Calculated properties

compound; symmetry; case; functional; remark; result
half-Heusler MgNiBi; F-43m; cell and coordinates from the r²SCAN meta-GGA; PBEsol + Boltzmann transport with a constant mean free path; the same calculation in r2SCAN missed its lab check; "apparent carrier concentration from the magnitude of the mean Hall coefficient at 295 K 3.12 ×10²² cm⁻³; μ_H(295 K) per nm of mean free path 1.75 cm²/(V s)"
bare Mo(110) slab; -; "surface Mo atom (bonded to 10 Mo, and to I of the adsorbate; level with the adsorbate-free surface's top heavy atom; one of 3 alike) beside reacted EtI (split into C2H5 (on Mo) and I (on Mo)), adsorption density 0.89 nm⁻²"; r²SCAN+rVV10; other products may be lower; "shortest Mo-Mo bond distance 2.67 Å; Mo-Mo bond length (max) 3.16 Å; molybdenum–iodine bond distance to the adsorbate 2.86 Å"